DFT results

compound  space group  system  method  surface energy γ [J m-2]
TaH2 (111)  Fm-3m  15.6-Å-thick slab  MACE-MPA-0 (machine-learned potential)  1.05
InMoO4 (010)  Cmmm  13.6-Å-thick slab  r2SCAN  0.78